Simulation summary

Calculations on Al on Ga's site with added F near the interface of amorphous SiO2 on amorphous InGaZnO4 (model 2) (4.1 Å into the amorphous InGaZnO4 from interface 1) with r2SCAN (remark: one site in one model; includes a wider rearrangement of the stack; not checked against measurements) yield a F binding energy relative to interstitial F 7.0 Å into a-InGaZnO4, positive if bound, EF at the VBM of a-InGaZnO4 of -0.02 eV, an E_bind (> 0 if bound) relative to interstitial F 7.0 Å into amorphous InGaZnO4, EF at mid-gap (a-InGaZnO4) of 0.12 eV and an energy to release F to an interstitial site 7.0 Å into amorphous InGaZnO4, Fermi level at the CBM of amorphous InGaZnO4 of 0.12 eV.